First-principles data

CH2C(O)NC adsorbate on Ru(10-15) by rev-vdW-DF2 → d(C–O) in the adsorbate 1.32 Å
CH3C(CH)O adsorbed on Al/Rh-terminated RhAl(110) by rev-vdW-DF2 → d(C–O) in the adsorbate 1.35 Å